Relaxed structures from a DFT study of SiH3(NiPr2) adsorbed on bare hexagonal La2O3(0001)

They can include metastable forms and reference structures, such as a clean host or a free molecule. Learned potentials proposed many of the starting structures, and made any amorphous part.

A slab (C6H17La36NO54Si), relaxed in r2SCAN+rVV10 with the first 45 atoms held:
115
Lattice="11.7859 0 0 -5.893 10.2069 0 0 0 31" pbc="T T F"
O 1.963 1.134 5
O 5.891 1.134 5
O 9.82 1.134 5
O -0.001 4.536 5
O 3.927 4.536 5
O 7.856 4.536 5
O -1.966 7.938 5
O 1.963 7.938 5
O 5.891 7.938 5
La -0.001 2.267 5.603
La 3.928 2.267 5.603
La 7.856 2.267 5.603
La -1.965 5.67 5.603
La 1.963 5.67 5.603
La 5.892 5.67 5.603
La -3.93 9.072 5.603
La -0.001 9.072 5.603
La 3.928 9.072 5.603
O 3.926 0 7.106
O 7.855 0 7.106
O 11.784 0 7.106
O 1.962 3.402 7.106
O 5.891 3.402 7.106
O 9.819 3.402 7.106
O -0.002 6.805 7.106
O 3.926 6.805 7.106
O 7.855 6.805 7.106
La 1.96 1.131 8.585
La 5.888 1.131 8.585
La 9.817 1.131 8.585
La -0.005 4.533 8.585
La 3.924 4.533 8.585
La 7.853 4.533 8.585
La -1.969 7.936 8.585
La 1.96 7.936 8.585
La 5.888 7.936 8.585
O -0.004 2.265 9.241
O 3.924 2.265 9.241
O 7.853 2.265 9.241
O -1.968 5.668 9.241
O 1.96 5.668 9.241
O 5.889 5.668 9.241
O -3.933 9.07 9.241
O -0.004 9.07 9.241
O 3.924 9.07 9.241
O 1.957 1.139 11.025
O 5.883 1.124 11.038
O 9.816 1.125 11.027
O 0 4.532 11.033
O 3.918 4.526 11.015
O 7.855 4.536 11.013
O 1.956 7.939 11.043
O 5.893 7.942 10.997
O -1.963 7.94 11.057
La -0.014 2.264 11.711
La 3.917 2.275 11.675
La 7.863 2.281 11.676
La -1.972 5.646 11.694
La 1.97 5.659 11.686
La 5.885 5.675 11.685
La -3.954 9.075 11.678
La 0 9.071 11.666
La 3.949 9.061 11.676
O 9.771 3.393 13.129
O 3.989 6.789 13.113
O 7.806 6.807 13.149
O 5.896 10.187 13.144
O 3.88 0.04 13.197
O 7.855 0.01 13.182
O 1.965 3.395 13.196
O 5.887 3.418 13.168
O 0.019 6.774 13.177
La 5.887 1.131 14.648
La -1.974 7.949 14.615
La 1.949 7.96 14.612
La 9.705 1.049 14.663
La 2.069 1.093 14.68
La 3.949 4.527 14.687
La 7.851 4.522 14.676
La 0.049 4.659 14.724
La 5.9 7.918 14.672
O -0.081 2.255 15.211
O -1.971 5.704 15.186
O 2.025 5.74 15.194
O 3.911 9.02 15.216
O -3.911 9.06 15.248
O -0.02 9.07 15.236
O 3.963 2.254 15.282
O 7.821 2.257 15.278
O 5.899 5.658 15.295
H 1.167 3.421 16.732
Si 0.035 2.301 16.913
H 10.668 1.219 16.999
H 1.104 1.268 17.286
H 8.885 4.958 17.314
H 0.946 5.577 17.387
H 9.139 2.437 17.512
H -0.767 6.065 17.498
N -0.871 3.398 17.936
C 0.099 5.715 18.066
H 7.575 4.087 18.172
C 8.631 4.37 18.202
C 9.509 3.119 18.28
C -0.235 4.417 18.803
H 0.38 6.5 18.774
H 1.79 3.632 18.873
H 8.762 5.031 19.063
H 9.91 1.468 19.614
C 9.356 2.408 19.622
C 0.979 3.881 19.559
H -0.981 4.674 19.56
H 8.305 2.189 19.826
H 0.715 2.982 20.118
H 1.35 4.629 20.264
H 9.731 3.02 20.447

A slab (C6H17La36NO54Si), relaxed in r2SCAN+rVV10 with the first 45 atoms held:
115
Lattice="11.7859 0 0 -5.893 10.2069 0 0 0 31" pbc="T T F"
O 1.963 1.134 5
O 5.891 1.134 5
O 9.82 1.134 5
O -0.001 4.536 5
O 3.927 4.536 5
O 7.856 4.536 5
O -1.966 7.938 5
O 1.963 7.938 5
O 5.891 7.938 5
La -0.001 2.267 5.603
La 3.928 2.267 5.603
La 7.856 2.267 5.603
La -1.965 5.67 5.603
La 1.963 5.67 5.603
La 5.892 5.67 5.603
La -3.93 9.072 5.603
La -0.001 9.072 5.603
La 3.928 9.072 5.603
O 3.926 0 7.106
O 7.855 0 7.106
O 11.784 0 7.106
O 1.962 3.402 7.106
O 5.891 3.402 7.106
O 9.819 3.402 7.106
O -0.002 6.805 7.106
O 3.926 6.805 7.106
O 7.855 6.805 7.106
La 1.96 1.131 8.585
La 5.888 1.131 8.585
La 9.817 1.131 8.585
La -0.005 4.533 8.585
La 3.924 4.533 8.585
La 7.853 4.533 8.585
La -1.969 7.936 8.585
La 1.96 7.936 8.585
La 5.888 7.936 8.585
O -0.004 2.265 9.241
O 3.924 2.265 9.241
O 7.853 2.265 9.241
O -1.968 5.668 9.241
O 1.96 5.668 9.241
O 5.889 5.668 9.241
O -3.933 9.07 9.241
O -0.004 9.07 9.241
O 3.924 9.07 9.241
O 1.958 1.14 11.031
O 5.884 1.128 11.029
O 9.815 1.129 11.027
O -0.001 4.523 11.029
O 3.916 4.531 11.012
O 7.859 4.535 11.005
O 5.893 7.934 11.001
O -1.96 7.939 11.063
O 1.953 7.941 11.053
La -0.014 2.256 11.713
La 3.923 2.28 11.677
La 7.857 2.286 11.674
La -1.971 5.644 11.687
La 1.966 5.655 11.681
La 5.888 5.666 11.688
La -3.958 9.077 11.686
La -0.004 9.082 11.665
La 3.955 9.066 11.679
O 5.894 3.434 13.147
O 9.776 3.395 13.15
O 3.972 6.779 13.141
O 5.891 10.152 13.109
O 7.847 0.035 13.179
O 3.901 0.063 13.181
O 1.964 3.412 13.204
O 0.009 6.744 13.191
O 7.824 6.77 13.156
La 5.889 1.135 14.642
La -1.957 7.919 14.609
La 1.945 7.952 14.609
La 2.094 1.102 14.678
La 9.667 1.073 14.666
La 7.854 4.546 14.682
La 0.052 4.639 14.726
La 3.933 4.554 14.702
La 5.891 7.936 14.683
O -0.067 2.156 15.187
O -1.96 5.696 15.238
O 1.993 5.753 15.245
O 3.893 9.043 15.219
O -3.891 9.057 15.194
O -0.018 9.068 15.224
O 3.987 2.277 15.261
O 7.804 2.281 15.285
O 5.892 5.678 15.305
H 1.339 3.294 16.552
Si 0.043 2.374 16.872
H 10.555 1.484 17.065
H -0.724 3.654 17.226
H -2.614 10.19 17.251
H 5.106 9.456 17.356
H 2.756 2.439 17.507
H -4.995 8.874 17.46
N 1.044 1.349 17.885
C 5.94 9.255 18.034
C 3.394 0.537 18.188
H 4.423 0.899 18.248
C 2.426 1.72 18.259
H 5.619 8.485 18.74
C 0.464 0.313 18.782
H -2.642 10.031 19.004
H 10.228 1.058 19.112
H 1.275 0.017 19.452
C 2.506 2.417 19.616
H 1.871 3.304 19.625
C 11.13 0.835 19.682
H 3.533 2.727 19.825
H -0.343 1.743 20.198
H 10.877 0.084 20.436
H 2.19 1.759 20.429

A slab (C6H17La36NO54Si), relaxed in r2SCAN+rVV10 with the first 45 atoms held:
115
Lattice="11.7859 0 0 -5.893 10.2069 0 0 0 31" pbc="T T F"
O 1.963 1.134 5
O 5.891 1.134 5
O 9.82 1.134 5
O -0.001 4.536 5
O 3.927 4.536 5
O 7.856 4.536 5
O -1.966 7.938 5
O 1.963 7.938 5
O 5.891 7.938 5
La -0.001 2.267 5.603
La 3.928 2.267 5.603
La 7.856 2.267 5.603
La -1.965 5.67 5.603
La 1.963 5.67 5.603
La 5.892 5.67 5.603
La -3.93 9.072 5.603
La -0.001 9.072 5.603
La 3.928 9.072 5.603
O 3.926 0 7.106
O 7.855 0 7.106
O 11.784 0 7.106
O 1.962 3.402 7.106
O 5.891 3.402 7.106
O 9.819 3.402 7.106
O -0.002 6.805 7.106
O 3.926 6.805 7.106
O 7.855 6.805 7.106
La 1.96 1.131 8.585
La 5.888 1.131 8.585
La 9.817 1.131 8.585
La -0.005 4.533 8.585
La 3.924 4.533 8.585
La 7.853 4.533 8.585
La -1.969 7.936 8.585
La 1.96 7.936 8.585
La 5.888 7.936 8.585
O -0.004 2.265 9.241
O 3.924 2.265 9.241
O 7.853 2.265 9.241
O -1.968 5.668 9.241
O 1.96 5.668 9.241
O 5.889 5.668 9.241
O -3.933 9.07 9.241
O -0.004 9.07 9.241
O 3.924 9.07 9.241
O 1.956 1.129 11.021
O 5.877 1.13 11.013
O 9.831 1.125 11.016
O -0.001 4.527 11.029
O 7.854 4.541 11.006
O -1.958 7.936 11.038
O 1.956 7.936 11.048
O 5.885 7.935 11.022
O 3.92 4.536 11.054
La -0.007 2.255 11.68
La 3.923 2.25 11.684
La 7.854 2.267 11.685
La -1.982 5.66 11.679
La 1.95 5.665 11.666
La 5.91 5.673 11.684
La -3.934 9.066 11.705
La -0.008 9.094 11.681
La 3.932 9.081 11.68
O 7.854 0.075 13.126
O 9.79 3.376 13.148
O 3.891 0.022 13.156
O 1.933 3.357 13.178
O 5.936 3.394 13.155
O -0.003 6.771 13.171
O 3.937 6.824 13.188
O 7.864 6.777 13.151
O 5.911 10.163 13.185
La 0.004 4.517 14.649
La 3.925 4.559 14.616
La -1.853 7.862 14.643
La 1.956 7.909 14.614
La 9.785 1.149 14.666
La 1.972 1.224 14.684
La 5.902 1.154 14.685
La 7.842 4.549 14.688
La 5.768 7.931 14.716
O -0.02 2.267 15.236
O 3.927 2.318 15.201
O -1.943 5.628 15.247
O 5.856 5.669 15.244
O 0.044 9.075 15.164
O 3.843 9.084 15.215
O 7.846 2.281 15.311
O 1.963 5.655 15.251
O -3.882 9.031 15.276
H -2.356 8.532 16.931
H 6.291 9.142 16.91
Si -3.91 8.881 16.972
H 2.113 2.777 17.282
H 4.576 1.578 17.449
H -0.839 10.064 17.36
H 0.401 0.912 17.458
H -4.184 7.484 17.508
N 2.282 0.161 17.861
C 4.742 0.666 18.028
C 1.162 1.054 18.23
C 1.559 2.531 18.194
H 0.663 3.154 18.227
H 5.549 0.844 18.744
C 3.457 0.283 18.765
H 2.188 2.816 19.041
H -1.927 8.394 19.057
H 3.232 1.112 19.44
H 6.06 9.864 19.546
C 0.517 0.691 19.566
C -2.224 9.261 19.65
H -0.336 1.341 19.772
H -3.138 9.01 20.189
H 1.223 0.801 20.393
H -1.436 9.454 20.382

A slab (C6H17La36NO54Si), relaxed in r2SCAN+rVV10 with the first 45 atoms held:
115
Lattice="11.7859 0 0 -5.893 10.2069 0 0 0 31" pbc="T T F"
O 1.963 1.134 5
O 5.891 1.134 5
O 9.82 1.134 5
O -0.001 4.536 5
O 3.927 4.536 5
O 7.856 4.536 5
O -1.966 7.938 5
O 1.963 7.938 5
O 5.891 7.938 5
La -0.001 2.267 5.603
La 3.928 2.267 5.603
La 7.856 2.267 5.603
La -1.965 5.67 5.603
La 1.963 5.67 5.603
La 5.892 5.67 5.603
La -3.93 9.072 5.603
La -0.001 9.072 5.603
La 3.928 9.072 5.603
O 3.926 0 7.106
O 7.855 0 7.106
O 11.784 0 7.106
O 1.962 3.402 7.106
O 5.891 3.402 7.106
O 9.819 3.402 7.106
O -0.002 6.805 7.106
O 3.926 6.805 7.106
O 7.855 6.805 7.106
La 1.96 1.131 8.585
La 5.888 1.131 8.585
La 9.817 1.131 8.585
La -0.005 4.533 8.585
La 3.924 4.533 8.585
La 7.853 4.533 8.585
La -1.969 7.936 8.585
La 1.96 7.936 8.585
La 5.888 7.936 8.585
O -0.004 2.265 9.241
O 3.924 2.265 9.241
O 7.853 2.265 9.241
O -1.968 5.668 9.241
O 1.96 5.668 9.241
O 5.889 5.668 9.241
O -3.933 9.07 9.241
O -0.004 9.07 9.241
O 3.924 9.07 9.241
O 1.947 1.101 11.037
O 5.907 1.133 10.99
O 9.805 1.145 11.011
O 7.833 4.506 10.993
O 3.913 4.558 11.046
O 5.911 7.938 11.043
O -1.989 7.978 11.045
O 0.038 4.516 11.066
O 1.952 7.928 11.052
La -0.007 2.234 11.697
La 3.927 2.256 11.695
La 7.846 2.269 11.665
La -1.982 5.663 11.681
La 1.964 5.676 11.69
La 5.912 5.665 11.678
La -3.944 9.071 11.73
La -0.016 9.091 11.67
La 3.937 9.084 11.665
O 11.654 0.02 13.107
O 7.919 6.633 13.085
O -0.117 6.838 13.143
O 7.83 0.022 13.182
O 4.062 0.188 13.214
O 5.818 3.321 13.216
O 9.787 3.446 13.156
O 3.983 6.856 13.16
O 2.077 3.26 13.27
La 9.779 1.117 14.643
La -1.901 7.876 14.633
La 5.814 7.935 14.603
La 1.963 7.972 14.619
La 5.941 1.113 14.665
La -0.009 4.505 14.675
La 7.886 4.544 14.677
La 3.949 4.613 14.652
La 1.921 1.127 14.757
O -3.944 9.025 14.831
O 1.93 5.717 15.056
O -0.077 2.24 15.197
O 5.927 5.707 15.197
O 7.856 2.272 15.281
O -1.935 5.658 15.339
O 0.032 9.044 15.267
O 3.904 9.072 15.295
O 4.043 2.29 15.717
H -1.836 10.14 16.383
H 1.909 3.285 16.792
H 3.848 4.269 16.929
H -0.12 0.408 17.145
Si 3.283 2.762 17.147
H -3.421 8.371 17.061
N 2.577 0.99 17.377
C -2.234 10.176 17.408
H -1.759 8.096 17.643
H -5.154 9.133 17.6
C -2.644 8.737 17.732
H 5.349 1.251 18.006
C -5.488 10.105 17.959
H 0.331 2.571 18.199
C 4.856 0.323 18.304
H -0.296 9.729 18.258
C 1.556 0.789 18.44
H 3.821 2.859 18.537
H -3 8.624 18.757
H 5.573 9.934 18.759
C 0.924 2.079 18.971
H 2.038 0.306 19.301
H 4.541 0.449 19.342
H 1.66 2.787 19.351
H 0.255 1.82 19.794

A slab (C6H17La36NO54Si), relaxed in r2SCAN+rVV10 with the first 45 atoms held:
115
Lattice="11.7859 0 0 -5.893 10.2069 0 0 0 31" pbc="T T F"
O 1.963 1.134 5
O 5.891 1.134 5
O 9.82 1.134 5
O -0.001 4.536 5
O 3.927 4.536 5
O 7.856 4.536 5
O -1.966 7.938 5
O 1.963 7.938 5
O 5.891 7.938 5
La -0.001 2.267 5.603
La 3.928 2.267 5.603
La 7.856 2.267 5.603
La -1.965 5.67 5.603
La 1.963 5.67 5.603
La 5.892 5.67 5.603
La -3.93 9.072 5.603
La -0.001 9.072 5.603
La 3.928 9.072 5.603
O 3.926 0 7.106
O 7.855 0 7.106
O 11.784 0 7.106
O 1.962 3.402 7.106
O 5.891 3.402 7.106
O 9.819 3.402 7.106
O -0.002 6.805 7.106
O 3.926 6.805 7.106
O 7.855 6.805 7.106
La 1.96 1.131 8.585
La 5.888 1.131 8.585
La 9.817 1.131 8.585
La -0.005 4.533 8.585
La 3.924 4.533 8.585
La 7.853 4.533 8.585
La -1.969 7.936 8.585
La 1.96 7.936 8.585
La 5.888 7.936 8.585
O -0.004 2.265 9.241
O 3.924 2.265 9.241
O 7.853 2.265 9.241
O -1.968 5.668 9.241
O 1.96 5.668 9.241
O 5.889 5.668 9.241
O -3.933 9.07 9.241
O -0.004 9.07 9.241
O 3.924 9.07 9.241
O 1.958 1.133 11.028
O 5.886 1.13 11.033
O 9.822 1.134 11.033
O -0.003 4.529 11.032
O 3.924 4.533 11.028
O 7.85 4.536 11.01
O -1.97 7.937 11.022
O 1.959 7.935 11.035
O 5.892 7.934 11.02
La 0 2.264 11.693
La 3.919 2.266 11.689
La 7.854 2.276 11.676
La -1.974 5.665 11.68
La 1.961 5.662 11.684
La 5.893 5.667 11.68
La -3.934 9.072 11.687
La -0.012 9.067 11.677
La 3.934 9.068 11.677
O 7.862 0.006 13.176
O 1.974 3.406 13.155
O 5.911 3.409 13.16
O 9.777 3.421 13.154
O -0.028 6.802 13.162
O 3.943 6.812 13.163
O 7.857 6.788 13.161
O -1.969 10.191 13.16
O 5.888 10.178 13.155
La 5.899 1.125 14.643
La 9.798 1.123 14.644
La 1.961 1.13 14.698
La -0.008 4.549 14.663
La 3.928 4.539 14.663
La 7.854 4.53 14.671
La -1.96 7.928 14.658
La 1.966 7.947 14.651
La 5.883 7.932 14.661
O -0.023 2.269 15.192
O 3.939 2.257 15.233
O 1.96 5.689 15.237
O 7.849 2.26 15.291
O -1.967 5.668 15.29
O 5.887 5.667 15.28
O -3.929 9.058 15.261
O 0.004 9.069 15.268
O 3.926 9.073 15.283
H -2.437 10.043 17.108
H 3.29 4.069 17.32
H -0.09 1.143 17.433
H 0.841 3.856 17.373
H -4.893 9.953 17.435
H 4.312 2.072 17.824
H -0.934 9.958 18.038
C 3.9 0.009 18.092
C 0.409 0.41 18.074
Si 2.114 3.621 18.103
N 2.336 1.932 18.377
C 3.731 1.462 18.524
H 5.54 10.016 18.578
H -2.464 9.522 18.793
C 1.302 1.134 19.076
H 2.066 4.492 19.313
H -0.113 2.729 19.513
H 1.827 0.383 19.674
C 4.28 1.682 19.934
H 5.323 1.363 19.997
C 0.467 1.968 20.044
H 4.229 2.736 20.214
H -0.247 1.331 20.571
H 3.713 1.107 20.67
H 1.094 2.469 20.783
